trigonal MgZn2O3 (space group P3m1, #156) was studied in CHGNet 0.3.0 (machine-learned potential), where its mean atomic volume equals 12.4 Å^3/atom.